Computed values

Formula, System, Theory, Remark, Work function of the uncoated surface [eV]
(100) face of bare copper, "ordered monolayer of the thiol C8H18S (R-SH → RS* + ½ H2, R = octyl), coverage 5.26 molecules nm⁻², 2 per surface cell", BEEF-vdW on rev-vdW-DF2 geometries, not checked against measurements, 4.74